[r2SCAN on r2SCAN+rVV10 geometries] hydroxylated α-cristobalite SiO2(101) (single silanols, 4.9 OH/nm²), C atom (in C13H17HfO; bonded to 3 C and Hf; one of 2 alike) of the adsorbed product of the step O-H* + Hf(MeCp)2Me(OMe) → O-Hf(MeCp)2(OMe)* + CH4, adsorbed at a surface density of 0.61 × 10¹⁴ per cm² (remark: the product may have lower forms): Bader charge of C (ground state) = -0.08 e, Bader charge of C (with the core hole, counting its charge) = -1.24 e, adsorbate's gain of Bader electrons with the core hole (which overstates the charge transfer) = 0.09, range of the initial-state C 1s shifts over the like atoms (highest less lowest) = 0.14 eV
[r2SCAN on r2SCAN+rVV10 geometries] dimerized Si(100) (2×1) fully covered by OH/H pairs, one per dimer, with the OH groups in line along one side of the row, C atom (in C4F5; bonded to 2 F and C; 1.9 Å above the adsorbate-free surface's top heavy atom) of reacted hexafluorobutadiene (split into C4F5 (on Si) and F (on Si)), adsorbed at a surface density of 0.85 × 10¹⁴ per cm² (remark: other products may be lower): Bader charge of C (ground state) = 1.04 e